Simulation summary

Sc2TiPd5 (space group Pbam) by r²SCAN → reflectance (λ = 450 nm) 46 %, reflectance (λ = 550 nm) 48 %, reflectance (λ = 633 nm) 49 %, reflectance (λ = 650 nm) 48 %
iridium trifluoride (space group R-3c) by r2SCAN shifted to the HSE06 gap → absorption threshold for vertical transitions at α = 1 μm⁻¹ 3.42 eV, calculated absorption threshold measured from the band-gap energy 0.19 eV, absorption threshold for vertical transitions at α = 10 μm⁻¹ 3.55 eV, direct-transition absorption coefficient α(589 nm) 0.00 per μm, ideal solar cell efficiency η (thickness L = 0.5 μm, direct absorption) 1.6 %
Na2EuP4O12 (space group P4/nbm) by r²SCAN → cell volume per atom 12.7 Å³ per atom
sodium calcium hafnium oxide (Na2CaHf3O8) (space group R3m) by r²SCAN → E_hull 92 meV/atom, cohesive energy (E_coh) 6.54 eV/atom, density ρ 6.35 g/cm³, spin-orbit-corrected formation energy per atom -3.246 eV/atom
MoNi6Au (space group P4/mmm) by r²SCAN → N_4d(E_F) of Mo in states/(eV·Mo atom) 0.53, N_3d(E_F) of Ni in states/(eV·Ni atom) 0.40, N_5d(E_F) of Au in states/(eV·Au atom) 0.20
calcium yttrium hafnium arsenide (CaY2HfAs4) (space group P2/m) by r²SCAN → ε′(633 nm) 9.3, ε_2 at 633 nm 12
SrCuScTeS2 (space group Cmcm) by r²SCAN → average Bader volume of Sr 19.7 Å3, average Bader volume of Cu 13.6 Å3, average Bader volume of Sc 10.9 Å3, average Bader volume of Te 38.1 Å3, average Bader volume of S 30.8 Å3
C18H15ClN2O2S (space group P-1) by r2SCAN+rVV10 → C 2p orbital occupancy per atom 2.8, centroid of the occupied C 2p PDOS (E_VBM = 0) -4.87 eV, H 1s orbital occupancy per atom 0.7, centroid of the occupied H 1s PDOS (E_VBM = 0) -5.60 eV, O 2p orbital occupancy per atom 4.8, centroid of the occupied O 2p PDOS (E_VBM = 0) -3.35 eV
barium silver bismuth oxide (BaAg2Bi2O6) (space group C2/m) by r²SCAN → stiffness coefficient c46 0.5 GPa
nickel manganese selenide (Ni2MnSe3) (space group P21/m) by r2SCAN+rVV10 → Ni 3d orbital occupancy per atom 8.7, nickel 3d band centre (filled states only, Fermi level at zero) -2.33 eV, Mn 3d orbital occupancy per atom 5.5, manganese 3d band centre (filled states only, Fermi level at zero) -3.20 eV, Se 4p orbital occupancy per atom 4.6, selenium 4p band centre (filled states only, Fermi level at zero) -3.82 eV
intermetallic SrIrZnGa (space group R3m) by r²SCAN → resistivity × MFP, worst axis 41.7 ×10⁻¹⁶ Ω m²
bismuth indium gallium sulfide (Bi4In9Ga3S24) (space group Pm) by r2SCAN+rVV10 → electron effective mass 0.48 m₀
Sc2ZrNiCu2In3 (space group Amm2) by r²SCAN → ε_2 at 0.5 eV excluding the intraband (Drude) term 32, ε_2 at 0.75 eV excluding the intraband (Drude) term 30, ε_2 at 1 eV excluding the intraband (Drude) term 24, ε_2 at 1.25 eV excluding the intraband (Drude) term 31, ε_2 at 1.5 eV excluding the intraband (Drude) term 30, ε_2 at 2 eV excluding the intraband (Drude) term 24
intermetallic Ca3LaBi3 (space group P213) by r2SCAN+rVV10 → ∂E_g/∂p -21.9 meV/GPa, calculated band gap volume deformation potential 0.93 eV, calculated rate of change of the minimum vertical gap with the natural logarithm of volume 1.38 eV, K 42.3 GPa
InTeSe (space group P21/c) by r2SCAN+rVV10 → average Bader volume of In 21.5 Å3, average Bader volume of Te 41.5 Å3, average Bader volume of Se 28.9 Å3
nickel manganese tantalum oxide (NiMnTaO6) (space group P42nm) by HSE → calculated band-gap energy 1.43 eV
Gd2SiO5 (space group P21/c) by r²SCAN → G-modulus 57.7 GPa, Young's modulus E 152 GPa, Poisson's ratio 0.32, density ρ 6.77 g/cm³, K 133 GPa, universal anisotropy factor A_U 1.3; vs experimental value: density 6.7 g/cm³
intermetallic NbMnRhGa (space group F-43m) by r²SCAN → DOS at the Fermi level 0.69 per eV per atom
iridium tin germanide (IrSn3Ge) (space group C2/m) by r²SCAN → DOS at the Fermi level 0.27 per eV per atom
Cs3NaPt2(CN)8·3H2O (space group C2/c) by r2SCAN+rVV10 → energy separation between the two highest valence bands 0.00 eV
Tl3TmSb2Se6 (space group C2/m) by r2SCAN+rVV10 → cell volume per atom 28.1 Å³ per atom
barium indium protactinium bromide (BaIn2PaBr8) (space group P2/m) by r2SCAN+rVV10 → shortest Pa–Br bond length 2.76 Å, shortest In–Br bond length 3.11 Å, shortest Ba–Br bond length 3.21 Å
La2PtAg (space group P21/m) by r²SCAN → N(E_F) with SOC 0.84 per eV per atom
intermetallic ScAu2Zn2 (space group I4/mmm) by r²SCAN → minimum Zn–Zn interatomic distance 2.61 Å, shortest Au–Zn bond length 2.65 Å, shortest Sc–Au bond length 2.94 Å
Ba5AcS6 (space group C2/m) by r2SCAN+rVV10 → L* 38, CIE a* -2, yellowness (b*) -9, CIELAB chroma C* 9
intermetallic TiVFe4 (space group F-43m) by r²SCAN → ε_2 at 3 eV excluding the intraband (Drude) term 16, ε_2 at 5 eV excluding the intraband (Drude) term 7.7
hafnium tetrafluoride (space group P21/c) by r²SCAN → Hf 5d orbital occupancy per atom 1.4, centroid of the occupied Hf 5d PDOS (E_VBM = 0) -3.18 eV, F 2p orbital occupancy per atom 5.5, centroid of the occupied F 2p PDOS (E_VBM = 0) -1.81 eV
MgMoF5 (space group C2/c) by HSE → calculated E_g (direct) 4.02 eV
C2H12F5N6Sb (space group C2/m) by HSE → calculated E_g (direct) 6.41 eV, calculated electronic band gap E_g with SOC included 6.27 eV, calculated minimum direct band gap with spin-orbit coupling 6.40 eV
yttrium niobium carbide (Y2NbC2) (space group C2/c) by r²SCAN → heat of formation -0.54 eV/atom
lanthanum copper titanium oxide (La2CuTiO6) (space group P21/c) by r2SCAN+U → E_hull 17 meV/atom, density ρ 6.52 g/cm³
intermetallic Ba2Rh2In (space group C2/c) by r²SCAN → ħω_p 2.61 eV, Fermi velocity v_F (rms) 3.84 ×10⁵ m/s, bulk resistivity × electron mean free path 29.4 ×10⁻¹⁶ Ω m², lowest free-carrier plasma energy 2.05 eV, Drude plasma energy (maximum over directions) 3.18 eV, product of resistivity and electron mean free path along the most favourable axis 21.4 ×10⁻¹⁶ Ω m²